We ran PBEsol on ordered Hf0.125Zr0.875N (P-6m2, no. 187) and found that its bulk modulus B0 is 267 GPa. When ThCaRb2Se4 (P2/m, no. 10) is calculated with AK13, the calculated largest energy gap near the Fermi level is 3.014 eV and the calculated E_gap (HOMO-LUMO) is 3.014 eV. We ran r2SCAN on a P_Bi⁰ center in Bi2Sc2La2P (I4/mmm, no. 139) (35-atom simulation cell, with respect to the elemental phases) and found that its energy of formation is 0.04 eV. We ran SevenNet-l3i5 (machine-learned potential) on the (010) surface of In5P2Sb3 (Immm) (11.5 Å film) and found that its surface energy per unit area is 0.16 J/m2. We ran HSE06 on a Ga_Al center in Al2HfSr3O9 (P-3m1, no. 164) (x_Ga = 25%) and found that its near-Fermi-level density of states (DOS, window half-width ≈ 0.4 eV) is 0.425 states/eV per atom. When the (100) Pd4Sr2P3 surface (I-4m2, no. 119) (8.4 Å thin film) is calculated with HISS, the calculated band gap is 0.00 eV. When the (100) W3Ta4Ti4 surface (C2/m, no. 12) (14.4 Å thin film) is calculated with LDA, the calculated band gap is 0.00 eV. When a Zr_Hf center in ordered Hf0.5Ti0.5SiO4 (Pm, no. 6) (substitution level 1/4) is calculated with PBEsol, the lattice parameter a is 4.411 Å, the b-axis length is 2.893 Å, the unit-cell parameter c is 9.025 Å, the mean distance between the dopant and its 6 nearest neighbours is 2.056 Å and the per-atom volume change ΔV/V0 is 0.166 %. We ran LDA on a (10-10) film of Be3N2 (about 7 Å thick) and found that its E_vac − E_VBM is 4.97 eV. When Ru2V5 (C2/m, no. 12) is calculated with PET-OMAD-S (machine-learned potential), the cell volume per atom is 12.9 Å^3/atom. When CuAgAl2S2Te2 (P1) is calculated with HSE06, the calculated density is 4.684 g cm⁻³, the average nearest-neighbor distance is 2.406 Å, the lattice parameter a is 5.848 Å, the b-axis length is 5.874 Å, the unit-cell parameter c is 6.859 Å and the average distance between Cu and its 4 nearest neighbours is 2.503 Å. We ran HSE06 on a V_Mo⁰ center (site 3 of 3) in CrMo3W4C8 (Amm2, no. 38) (32 atoms per supercell) and found that its near-Fermi-level density of states (DOS, window half-width ≈ 0.4 eV) is 0.203 states/eV per atom. When Pd2NbZr3 (P4/mmm, no. 123) is calculated with PBEsol, the E_f is -0.41 eV/atom. When ordered Ba0.5Sr0.5ZnSn (P-3m1, no. 164) is calculated with optPBE-vdW (remark: doubtful: it includes the strain energy of another functional's geometry), the E_f is -0.58 eV/atom. When a V_Ag⁰ center (3-fold site) in Hg4Ag5P8Cl5 (C2/m, no. 12) (44 atoms per supercell) is calculated with B1WC (remark: doubtful: the cells may be in different spin or electronic states, so their differences needn't come from the stated change), the calculated largest energy gap near the Fermi level is 1.743 eV. We ran r2SCAN on a V_Ti⁰ center (site 2 of 3) in ordered Hf0.5Ti2.5N2 (P-1, no. 2) (30 atoms per supercell) and found that its near-Fermi-level density of states (DOS, window half-width ≈ 0.4 eV) is 0.525 states/eV per atom. When Al8CuCo5Ni2 (Amm2, no. 38) is calculated with MACE-MPA-0 (machine-learned potential), the transverse wave speed cT in a polycrystalline solid is 3.811 km/s and the θD from the mean sound velocity is 554.8 K. When SnGe5Si8 (Imm2) is calculated with r2SCAN, the lattice parameter a is 3.950 Å, the b-axis length is 3.956 Å and the unit-cell parameter c is 39.27 Å. When a V_Ge⁰ center (site 6 of 6) in SnSi2Ge3 (Pmm2, no. 25) (24-atom simulation cell, with respect to the elemental phases) is calculated with PET-OMat-S (machine-learned potential), the energy of formation is 2.20 eV. We ran HSE06 on CoNb4As (P4/mcc, no. 124) (remark: doubtful: it includes the strain energy of another functional's geometry) and found that its E_f is -0.29 eV/atom. When the (100) ordered InP0.25As0.75 surface (Pmn21, no. 31) (10.7 Å thin film) is calculated with PBEsol, the electron affinity is 4.18 eV. When Sc3PdAg2 (P4/mmm) is calculated with PBEsol, the bulk modulus B0 is 101 GPa. When the (101) Li2O surface (P42/mnm, no. 136) (10.0 Å thin film) is calculated with HSE06, the E_vac − E_VBM is 4.95 eV. We ran HSE06 on a V_P⁰ center in a sheet of ZrP2O6F2 (33 atoms per supercell) and found that its electron affinity is 4.92 eV. When the (110) surface of MgPt2Al (P4/mmm) (8.2 Å film) is calculated with PBEsol, the near-Fermi-level density of states (DOS, window half-width ≈ 0.2 eV) is 0.401 states/eV per atom. We ran r2SCAN+D3(BJ) on Sb2STe2 (Pm) and found that its calculated lowest direct band-gap energy E_dir is 0.446 eV. We ran HSE06 on a K_i⁰ center in PdNaKS2 (Cmc21, no. 36) (50-atom simulation cell, with respect to the elemental phases) (remark: doubtful: it includes the strain energy of another functional's geometry) and found that its energy of formation is 1.19 eV. We ran r2SCAN+rVV10 on CdCuCsSeS (C2/m, no. 12) and found that its E_f is -0.87 eV/atom. When the (100) Cd3SSeTe surface (Imm2, no. 44) (6.5 Å thin film) is calculated with PBEsol, the E_vac − E_VBM is 5.35 eV. We ran r2SCAN+rVV10 on the (100) MnNb2Si2 surface (P4/mbm, no. 127) (9.5 Å thin film) (remark: not the ground state) and found that its calculated band gap is 0.00 eV. When a film with its surfaces parallel to the (010) planes of GaNaK2As2 (≈7-Å-thick layer) is calculated with r2SCAN, the E_vac − E_VBM is 2.20 eV. When the (110) Sn2Pb3S3Se2 surface (I4mm, no. 107) (11.8 Å thin film) is calculated with HSE06, the electron affinity is 2.98 eV.